DFT results

* hydroxylated rutile SnO2(110), with 4.7 terminal OH and 4.7 bridging OH per nm², ordered monolayer of the silanetriol C10H7F17O3Si (O-H* + R-Si(OH)3 → O-Si(OH)2R* + H2O, R = 1H,1H,2H,2H-perfluorodecyl), 2.33 molecules/nm², 1 per cell: rev-vdW-DF2 (remark: sensitive to the slab's thickness; the silanes aren't cross-linked) number of gauche defects in the tails 0 per cell, average number of molecule–surface bonds 1 per molecule, adsorbate–substrate bond distance r(Si–O) 1.71 Å
* clean AlN(10-10) surface, C atom (in C9H24HfN3; bonded to 2 H, N and C; one of 3 alike) of reacted Hf(NEtMe)4 (split into C9H24HfN3 (on Al and N) and C3H8N (on Al)), coverage = 0.59/nm2: r²SCAN on r²SCAN+rVV10 geometries (remark: other products may be lower) ground-state partial charge on C from Bader analysis 0.32 e, final-state partial charge on C from Bader analysis, including the charge of the core hole -0.78 e, extra electrons in the adsorbate's Bader volumes with the core hole relative to the ground state (overestimate of charge transfer) 0.17, max–min spread in initial-state C 1s chemical shifts among like atoms 0.09 eV
* amorphous In-Ga oxide (In:Ga = 2:1), O atom (bonded to 3 In and 1 Ga; 2.78 Å from the defect) at interstitial H (charge -1; as H on metal; nearest metals In at 2.0 Å, In at 2.0 Å, Ga at 3.0 Å, Ga at 3.2 Å and In at 3.5 Å): r2SCAN (remark: such values missed their lab check; a learned potential made the glass; usually not the lowest form at this charge; includes a lasting rearrangement of the glass) ¹⁷O quadrupole coupling constant (C_Q) 2.48 MHz, electric field gradient asymmetry parameter 0.65
* CoSi2 (space group Fm-3m), one extra Ga atom, in a Co site, the original Co pushed off it: r2SCAN (remark: probably only metastable against splitting into two defects) relaxation volume in a 192-site supercell 13.6 Å³, d_min(defect–Co) 2.43 Å, Q_Bader(Ga), defect atom -0.29 e
* amorphous Ga-Zn oxide (Ga:Zn = 5:1), Ga atom (with a share of the trapped electrons; neighbours O at 1.86, 1.89 and 1.91 Å; nearest metal Ga at 2.40 Å; 1.43 Å from the defect) at an O vacancy with one H 2.2 Å away (charge -1; as H on metal; the missing O was bonded to 2 Ga and 1 Zn; the metals nearest to the vacant site are Ga at 1.4 Å, Ga at 1.6 Å, Zn at 2.4 Å, Ga at 2.7 Å and Zn at 3.1 Å): r²SCAN ΔSCF (remark: not checked against measurements; a learned potential made the glass; metals trap two of the electrons; without the cell's charged background, about 0.2 eV higher per unit of positive charge) Ga 2p chemical shift in binding energy, referenced to the average of all Ga sites in the defect-free film -0.50 eV
* Ga-Zn-O in the amorphous phase (Ga:Zn at. ratio 1:2), Zn atom (bonded to 4 O; 2.77 Å from the defect) at interstitial H (charge +1; as a hydroxyl; nearest metals Ga at 2.4 Å, Zn at 2.5 Å, Zn at 2.6 Å, Zn at 2.8 Å and Ga at 2.9 Å): r2SCAN (remark: not checked against measurements; a learned potential made the glass; includes a lasting rearrangement of the glass; without the cell's charged background, about 0.2 eV higher per unit of positive charge; with the core hole its sign may differ) initial-state Zn 1s core-level shift (CLS) from the mean Zn binding energy in the defect-free film -0.14 eV, defect-induced initial-state shift in the Zn 1s binding energy of the same atom -0.04 eV
* argutite (GeO2), mercury replacing germanium, charge -1, spin 1/2, about D2h symmetry, nucleus: Hg with 6 O at 2.09 to 2.15 Å, part of the defect and with the most spin: PBEsol on HSE06 geometries Voronoi spin population of the atom 0.285 electrons
* reaction SbCl2(NiPr2)(g) + e⁻ → SbCl(NiPr2)⁻(g) + Cl(g): B2GP-PLYP-D3(BJ)//ωB97X-D3(BJ) (remark: not checked against measurements) thermochemical reaction threshold ΔE(0 K) 1.96 eV
* single Mo adatom on the Cu(100) surface whose outermost layer is one-quarter Cr: PBEsol (remark: not checked against measurements; the search for paths was incomplete; a lower route may have been missed; a saddle lies slightly off the traced path; functionals disagree on its spin; the added element's arrangement is assumed) lowest-barrier direction's hop activation energy 1.546 eV, hopping diffusion barrier along the second easiest direction 1.589 eV, activation energy for adatom exchange with a surface atom 0.648 eV
* SiO2(101) (α-cristobalite, 4.9 single silanols/nm²), band of the bend of OH bonded to Si (mixed with the Si-O stretch of OH bonded to Si; motion of the slab's own bonds; 2 modes per cell) at the reacting site before the step O-H* + SiMe3(NEt2) → O-SiMe2(NEt2)* + CH4, 1.6 nm² supercell: rev-vdW-DF2 (remark: not checked against measurements) infrared intensity per cell for polarization perpendicular to the surface 27 km/mol
* MoSi2 (space group I4/mmm), freestanding 0.59 nm thick membrane with (101) surface orientation, made, 6 atomic planes, both surfaces ending in Si 0.99 Å above the adjacent Mo plane as cut, ordered N overlayer adsorbed on the upper surface at a coverage of 7.4 atoms nm⁻²: r2SCAN (remark: not checked against measurements; partly reconstructed from the ideal cut; magnetic here, unlike the bulk, perhaps spuriously) E_ads per N atom (vs. ½ N2, negative = exothermic, ZPE excluded) -0.70 eV
* TaN (space group Fm-3m), freestanding 2.92 nm thick membrane with (111) surface orientation, made, 23 atomic layers, Ta-terminated on both sides, T = 300 K, transport along [10-1]: PBEsol on rescaled r²SCAN geometries (remark: not checked against measurements) ballistic conductance per unit width G/W 35.6 G₀/nm, ballistic conductance per unit cross-sectional area 0.949 ×10¹⁵ S/m², ballistic conductance per unit area relative to bulk 0.569, σ/σ_bulk (same constant τ) 0.387